formula & system & method & remark & result \\
\hline
silanol-terminated SiO2(101) in the α-cristobalite structure, αOH = 4.9 OH/nm² (single silanols only) & reaction O-BCl2* + H → O-BCl* + HCl (ligand's removal by a hydrogen atom; following O-H* + BCl3 → O-BCl2* + HCl; the grafted B is bonded to one O of the surface), surface supercell of 1.63 nm² & r2SCAN+rVV10 & not checked against measurements & activation barrier (from the adsorbed state) 0.82 eV; transition-state energy (relative to the separated reactants) 0.73 eV; reverse barrier (from the adsorbed products) 0.54 eV; overall barrier (largest rise from any state to a later one, desorption included) 0.82 eV \\
Si(110) surface covered with adsorbed hydrogen & reaction GeCl2(g) + H* → GeHCl2* (insertion in a surface bond) at a surface Si atom, surface supercell of 1.25 nm² & r2SCAN+rVV10 & not checked against measurements & activation barrier (from the adsorbed state) 1.25 eV; transition-state energy (relative to the separated reactants) 0.73 eV; reverse barrier 1.67 eV; overall barrier (largest rise from any state to a later one) 1.25 eV \\